Computed values

According to HSE06, Y2S2Se (Immm) has a theoretical band-gap energy of 2.77 eV.